First-principles data

When a (010)-oriented Ca2Ir2InSn3 surface [Cm] (8.7 Å film) is calculated with PET-OMat-S (machine-learned potential), the surface energy σ is 0.96 J/m2.